Simulation summary

ZrTiClF5 [I4mm] | vdW-DF-C09 (remark: not the ground state; doubtful: it includes the strain energy of another functional's geometry) | excess enthalpy over a mechanical mixture of Fm-3m ZrTiF6 and Fm-3m ZrTiCl6 25.53 meV per atom